Computed values

orthorhombic Yb4Ge3Si (space group Pmm2, orthorhombic) by r2SCAN → colour parameter L* 67, CIE a* -3, CIELAB b* -2, C* (CIELAB color) 3
hexagonal Ga5IrY3 (space group P-62m, hexagonal) by r2SCAN → colour parameter L* 77, CIE a* -2, CIELAB b* 0.00, C* (CIELAB color) 2
cubic Fe4WTi (space group F-43m, cubic) by r2SCAN → colour parameter L* 82, CIE a* -1, CIELAB b* 3, C* (CIELAB color) 3
ScTi2InC (space group P4/mmm) by r2SCAN → colour parameter L* 76, CIE a* -1, CIELAB b* -6, C* (CIELAB color) 6
tetragonal Rh5Ru4V4 (space group I4/m, tetragonal) by r2SCAN → colour parameter L* 87, CIE a* 0.00, CIELAB b* 0.00, C* (CIELAB color) 1
Y4AsSe3 (space group Cmmm) by r2SCAN → colour parameter L* 51, CIE a* 43, CIELAB b* 11, C* (CIELAB color) 45
monoclinic Ga3Au2Ca2 (space group C2/m, monoclinic) by r2SCAN → colour parameter L* 83, CIE a* 3, CIELAB b* -1, C* (CIELAB color) 3
B2 InNi by r2SCAN → colour parameter L* 74, CIE a* -7, CIELAB b* 15, C* (CIELAB color) 16
hexagonal Ag3MgBa (space group P63/mmc, hexagonal) by r2SCAN → colour parameter L* 86, CIE a* 0.00, CIELAB b* -1, C* (CIELAB color) 1
hexagonal americium (space group P63/mmc, hexagonal) by r2SCAN → colour parameter L* 79, CIE a* -1, CIELAB b* 0.00, C* (CIELAB color) 1
Sc2Rh4ZnIn (space group P4/mmm) by r2SCAN → colour parameter L* 74, CIE a* 9, CIELAB b* 4, C* (CIELAB color) 10
trigonal RuFe2Sr3O9 (space group P-3m1, trigonal) by r²SCAN+U → colour parameter L* 62, CIE a* -9, CIELAB b* 9, C* (CIELAB color) 13
orthorhombic Au5Pd6La (space group Immm, orthorhombic) by r2SCAN → colour parameter L* 78, CIE a* 2, CIELAB b* 0.00, C* (CIELAB color) 2
orthorhombic InTe3 (space group Cmcm, orthorhombic) by r²SCAN+rVV10 → colour parameter L* 83, CIE a* 2, CIELAB b* 5, C* (CIELAB color) 6
tetragonal AgNiLaGe2 (space group I-4m2, tetragonal) by r2SCAN → colour parameter L* 74, CIE a* -2, CIELAB b* 0.00, C* (CIELAB color) 2
monoclinic InCo2La6 (space group C2/m, monoclinic) by r2SCAN → colour parameter L* 82, CIE a* -1, CIELAB b* 1, C* (CIELAB color) 1
V3CoRu2 (space group P4/mmm) by r2SCAN → colour parameter L* 84, CIE a* -1, CIELAB b* 1, C* (CIELAB color) 1
tetragonal Ga3InIr4Sr2 (space group P-4m2, tetragonal) by r2SCAN → colour parameter L* 82, CIE a* -2, CIELAB b* 4, C* (CIELAB color) 5
orthorhombic GaNbSi (space group Cmcm, orthorhombic) by r2SCAN → colour parameter L* 76, CIE a* -1, CIELAB b* 1, C* (CIELAB color) 1
tetragonal Pt3Ni (space group I4/mmm, tetragonal) by r2SCAN → colour parameter L* 89, CIE a* -1, CIELAB b* 6, C* (CIELAB color) 6
monoclinic Zn4PdRh (space group C2/m, monoclinic) by r2SCAN → colour parameter L* 79, CIE a* 2, CIELAB b* 4, C* (CIELAB color) 5
tetragonal Ga3Pt4La2Si (space group P-4m2, tetragonal) by r2SCAN → colour parameter L* 75, CIE a* 7, CIELAB b* 1, C* (CIELAB color) 7
hexagonal IrLi2Si3 (space group P63/mmc, hexagonal) by r2SCAN → colour parameter L* 74, CIE a* -3, CIELAB b* 0.00, C* (CIELAB color) 3
UCo (space group I213) by r2SCAN → colour parameter L* 84, CIE a* 0.00, CIELAB b* 0.00, C* (CIELAB color) 1